Calculated properties

| formula | symmetry | system | theory | remark | result |
|---|---|---|---|---|---|
| monoclinic HfO2 | P21/c | Lu on Hf's site, charge +1, spin 1, about C1 symmetry, nucleus: O with 2 Hf at 2.10 to 2.27 Å and 1 Lu at 2.25 Å, 2.82 Å from the atom with the most spin | hybrid DFT (HSE06) | a lower, rearranged state exists | isotropic ¹⁷O hyperfine coupling a -24.9 MHz; axial ¹⁷O hyperfine coupling b (A∥ = a + 2b) -57.8 MHz; quadrupole coupling eQVzz/h of ¹⁷O -13.7 MHz; field-gradient asymmetry η 0.02; net spin on the atom (in its Voronoi cell) 0.800 electrons; net s spin on the atom (in its PAW sphere) 0.012 electrons |
| ordered Hf0.5Zr0.5O2 | Pc | V_O–Ga_Hf, polar orthorhombic phase, Hf and Zr in alternate (001) planes, charge 0, spin 1/2, on the O site with 2 Hf and 1 Zr at a mean 2.11 Å, about C1 symmetry, nucleus: O with 1 Ga at 2.06 Å, 2 Zr at 2.14 to 2.28 Å and 1 Hf at 2.21 Å, 2.06 Å from the atom with the most spin | DD-PBE0 on HSE06 geometries | this charge is never the stable one | isotropic ¹⁷O hyperfine coupling a -44.5 MHz; axial ¹⁷O hyperfine coupling b (A∥ = a + 2b) -6.36 MHz; quadrupole coupling eQVzz/h of ¹⁷O -1.74 MHz; net spin on the atom (in its Voronoi cell) 0.046 electrons |